DFT results

crystal	symmetry	case	theory	remark	result
BaPdIn	C2/m	(001) surface, 11.4 Å thin film	GGA-PBEsol	-	surface energy per unit area 0.46 J/m²
Ca2LaFeO6	R-3	neutral O vacancy, 40-atom cell	GGA-PBEsol	not the ground state	calculated largest gap near E<sub>F</sub> 0.520 eV; calculated gap between the highest occupied and lowest unoccupied levels 0.000 eV
IrNi<sub>4</sub>	I4/m	(110) surface, 11.9 Å thin film	r²SCAN	-	net spin moment 0.76 μ_B/atom
Co4Al	C2/m	-	vdW-DF	-	net spin moment 1.08 μ_B/atom
ordered Ta<sub>2.5</sub>Nb<sub>0.5</sub>In	I4/mmm	-	LDA	-	density of states within about 0.4 eV of the Fermi energy 0.600 states/eV per atom
Pt<sub>5</sub>Au	P4/mmm	Ni<sub>Pt</sub> (site 3 of 3), site fraction 1/20	r²SCAN	-	energy of substitution -0.34 eV
TlIO<sub>4</sub> (thallium metaperiodate)	I4<sub>1</sub>/a	-	HSE06	-	calculated band-gap energy 3.75 eV
TaVCdBr<sub>6</sub>	Cm	-	r²SCAN+D3(BJ)	doubtful: the cell and its end members may not have kept one structure	energy relative to the composition-weighted average of V<sub>2</sub>CdBr<sub>6</sub> and Ta<sub>2</sub>CdBr<sub>6</sub> in their C2/m forms 101.3 meV/atom
ScMnGe	P4/nmm	-	BEEF-vdW	-	density of states within about 0.2 eV of the Fermi energy 0.639 states/eV per atom; electron spin polarization in an energy window around E<sub>F</sub> -13.90 %; highest spin moment of any atom 2.173 μB
Cs<sub>2</sub>AgVS<sub>4</sub>	Fddd	(010) surface, 17.4 Å thin film	HSE06	-	calculated band-gap energy 1.88 eV
FeTa<sub>2</sub>O<sub>6</sub> (ferrous tantalate)	C2/m	neutral V<sub>Ta</sub>, 36-atom supercell	GGA-PBEsol	-	mean radial shift ⟨Δr⟩ of the defect's first neighbours (negative if inward) 0.167 Å; maximum atomic displacement in the host lattice 1.023 Å
MoFe<sub>3</sub>Si<sub>2</sub>	P4/mmm	-	GGA-PBEsol	-	atomic volume 11.1 Å^3/atom